Computed values

Compound, Symmetry, Case, Method, Remark, Result
monoclinic HfO2, -, "(Si(Hf) + Sn(Hf)) complex, charge +1, C1 symmetry, local vibrational mode: the 3rd highest of 3, mainly a stretch of O-Si", HSE06 at r2SCAN's lattice, "its lab check passed, but had no case like this; may lie within the host's longitudinal optical band", harmonic vibrational wavenumber 879 cm^-1
4H-SiC, #186, "(Ga(Si) + C(i)) complex, 4H polytype, charge -1, Cs symmetry, local vibrational mode: the highest of 2, mainly a stretch of C-C", RPBE at r2SCAN's lattice, -, harmonic vibrational wavenumber 1538 cm^-1
clean Si(111)-2×2 with adatoms, -, "band of the Si-B stretch of BH3 bonded to Si (mixed with the motion of the slab's own bonds; one mode per cell) at the reacting site after the step B2H6(g) → BH3* + BH3(g) (at an adatom and the nearest rest atom (bare Si and bare Si)), 1.5 nm² cell", r2SCAN+rVV10, the product may have lower forms, ω_harm 542 cm^-1; harmonic vibrational frequency upon H-to-D isotopic substitution 509 cm^-1
β-Si3N4, -, "(Mg(Si) + Ti(Si)) complex, charge -2, C1 symmetry, local vibrational mode: the 3rd highest of 4, mostly of atoms other than the defect's Mg", RPBE at r2SCAN's lattice, may lie within the host's longitudinal optical band, harmonic vibrational wavenumber 1133 cm^-1
a-SiO2 (4.1 OH/nm²), -, "band of the symmetric Si-O stretch of O bonded to C and Si (mixed with the skeletal bend at Si bonded to C and three O; one mode per cell) at the reacting site after the step O-H* + SiPh(OMe)3 → O-SiPh(OMe)2* + MeOH, 1.5 nm² cell", rev-vdW-DF2, "such values missed their lab check in r2SCAN+rVV10; one small patch, and a learned potential made the glass; the product may have lower forms", ω_harm 755 cm^-1
clean GaN(0001)-2×2 with Ga adatoms, -, "band of the Ga-H stretch of GaH bonded to three N (one mode per cell) at the reacting site after the step H2(g) → H* + H* (at an adatom and the nearest rest atom (bare Ga and bare Ga)), 1.0 nm² cell", r2SCAN+rVV10, the product may have lower forms, ω_harm 1970 cm^-1; band position with Morse anharmonic correction 1899 cm^-1; harmonic vibrational frequency upon H-to-D isotopic substitution 1402 cm^-1
gaseous SeHBr⁻, -, "doublet, anion of: bromohydridoselenium", ωB97X-D3(BJ), -, harmonic vibrational frequency of mode 1 of 3 (ascending order) 142 cm^-1; harmonic vibrational frequency of mode 2 of 3 (ascending order) 381 cm^-1; harmonic vibrational frequency of mode 3 of 3 (ascending order) 2492 cm^-1
gaseous IrOI2⁻, -, "triplet, anion of: diiodooxoiridium", ωB97X-D3(BJ), -, harmonic vibrational frequency of mode 1 of 6 (ascending order) 54 cm^-1; harmonic vibrational frequency of mode 2 of 6 (ascending order) 80 cm^-1; harmonic vibrational frequency of mode 3 of 6 (ascending order) 97 cm^-1; harmonic vibrational frequency of mode 4 of 6 (ascending order) 165 cm^-1; harmonic vibrational frequency of mode 5 of 6 (ascending order) 206 cm^-1; harmonic vibrational frequency of mode 6 of 6 (ascending order) 979 cm^-1
gaseous RhH2Cl⁺, -, "doublet, rearranged, cation of: chlorodihydridorhodium", ωB97X-D3(BJ), a ground state's spin is unsure, harmonic vibrational frequency of mode 1 of 6 (ascending order) 468 cm^-1; harmonic vibrational frequency of mode 2 of 6 (ascending order) 528 cm^-1; harmonic vibrational frequency of mode 3 of 6 (ascending order) 532 cm^-1; harmonic vibrational frequency of mode 4 of 6 (ascending order) 1000 cm^-1; harmonic vibrational frequency of mode 5 of 6 (ascending order) 1882 cm^-1; harmonic vibrational frequency of mode 6 of 6 (ascending order) 2756 cm^-1
"hydroxylated α-Al2O3(0001), with 15.3 bridging OH per nm²", -, "band of the C-H stretch of CH bonded to two C (the higher in wavenumber of 2 such; one mode per cell) at the reacting site after the step O-H* + Hf(MeCp)2Me(OMe) → O-Hf(MeCp)2(OMe)* + CH4, 1.4 nm² cell", r2SCAN+rVV10, such values missed their lab check in r2SCAN+rVV10; the product may have lower forms, ω_harm 3221 cm^-1; band position with Morse anharmonic correction 3097 cm^-1; harmonic vibrational frequency upon H-to-D isotopic substitution 2388 cm^-1